Zr2Ni12Si7 (P-3), -3.6% biaxial strain in the (11-20) plane
functional: PET-OMAD-S (machine-learned potential)
strain energy: 27.36 meV per atom
mean in-plane normal stress in the tension-positive convention: -10.90 GPa

Mg4La4N4SO3 (Cm), +3% biaxial strain in the (001) plane
functional: PET-OMAD-S+D3(BJ) (machine-learned potential)
strain energy: 9.260 meV per atom
mean in-plane normal stress in the tension-positive convention: 2.285 GPa

HfGeSi2O8 (P3), +1.6% biaxial strain in the (0001) plane
functional: PET-OMAD-S (machine-learned potential)
strain energy: 1.266 meV per atom
mean in-plane normal stress in the tension-positive convention: 0.676 GPa

SnMgP2O8 (C2/m), (010) biaxial strain, ε = -1%
functional: DFT-r2SCAN
strain energy: 1.464 meV per atom
mean in-plane normal stress in the tension-positive convention: -1.554 GPa

RhLiCs2F6 (P-3m1), uniaxial strain ∥ [11-20]: +2%
functional: PET-MAD-S 1.6 (machine-learned potential)
strain energy: 0.786 meV per atom
longitudinal stress in uniaxial tension (+) or compression (−): 0.716 GPa

C8H12N4 (P-1), -2.4% uniaxial strain along [001]
functional: rVV10
strain energy: 0.152 meV per atom
longitudinal stress in uniaxial tension (+) or compression (−): -0.227 GPa

Ni2CoNb3Si3 (P3m1), (0001) in-plane biaxial strain of +1%, no out-of-plane cell relaxation
functional: DFT-r2SCAN
strain energy: 3.298 meV per atom
mean in-plane normal stress in the tension-positive convention: 3.823 GPa

Sn2SeTe, sheet, +2.4% biaxial strain in its plane
functional: r²SCAN-L
strain energy: 5.613 meV per atom
mean normal membrane stress (tension positive): 1.637 N/m

W5Ta2 (C2/m), (001) biaxial strain, ε = +2%
functional: EAM (force field)
strain energy: 17.94 meV per atom
mean in-plane normal stress in the tension-positive convention: 8.566 GPa

MoP (P-6m2), +2% biaxial strain in the (11-20) plane
functional: PET-MAD-S 1.6 (machine-learned potential)
strain energy: 15.77 meV per atom
mean in-plane normal stress in the tension-positive convention: 8.543 GPa

Mn4ScLuC4 (F222), (001) in-plane biaxial strain of +3.6%, no out-of-plane cell relaxation
functional: DFT-r2SCAN
remark: doubtful
strain energy: 46.95 meV per atom

Cu2Mg2Ba3As4 (P-3m1), uniaxial [11-20] strain of +2%, laterally clamped
functional: DFT-PBEsol
strain energy: 3.137 meV per atom
longitudinal stress in uniaxial tension (+) or compression (−): 2.008 GPa

strontium orthogermanate (Fddd), uniaxial strain ∥ [100]: -0.8%
functional: DFT-r2SCAN
strain energy: 0.463 meV per atom
longitudinal stress in uniaxial tension (+) or compression (−): -0.991 GPa

87R-SiC (R3m), -0.75% uniaxial strain along [1-100]
functional: DFT-PBEsol
strain energy: 0.847 meV per atom
longitudinal stress in uniaxial tension (+) or compression (−): -3.503 GPa

MgAl2O4 spinel (Fd-3m), -0.5% biaxial strain in the (110) plane
functional: DFT-PBEsol
strain energy: 0.688 meV per atom
mean in-plane normal stress in the tension-positive convention: -1.986 GPa

Co4Nb3TaP4 (Pm), +4.5% shear deformation between [100] and [001]
functional: MACE-MPA-0 (machine-learned potential)
strain energy: 10.61 meV per atom
shear stress component: 5.822 GPa